Computed values

LaRuFeSi2 (space group I-4m2, #119) / HSE06 / computed band gap: 0.00 eV
NbPt (space group Pmma), +4.5% shear strain between [001] and [100] / SevenNet-0 (machine-learned potential) / energy relative to the unstrained cell: 4.037 meV/atom / shear stress: 1.699 GPa